First-principles data

When AuMn2C [P63/mmc] is calculated with r2SCAN, the highest spin moment in any atom-centred sphere is 2.75 Bohr magnetons, the splitting between spin-up and spin-down bands averaged over the top 1 eV of filled states is 0.045 eV, the mean spin-splitting energy over the first 1 eV of the unoccupied bands is 0.052 eV, the max. current spin polarization P_max is 0.0 % and the altermagnetic stabilisation energy, min E_other − min E_AM is 3.8 meV per magnetic atom.

When MnSiF6 [P21/c] is calculated with r2SCAN+U, the highest spin moment in any atom-centred sphere is 4.30 Bohr magnetons, the splitting between spin-up and spin-down bands averaged over the top 1 eV of filled states is 0.002 eV, the mean spin-splitting energy over the first 1 eV of the unoccupied bands is 0.001 eV and the altermagnetic stabilisation energy, min E_other − min E_AM is 0.0 meV per magnetic atom.

We ran r2SCAN on Co7Y3B2 [R-3m] and found that its highest spin moment in any atom-centred sphere is 1.67 Bohr magnetons.

When RhGdLiSb [F-43m] is calculated with r2SCAN, the highest spin moment in any atom-centred sphere is 7.07 Bohr magnetons.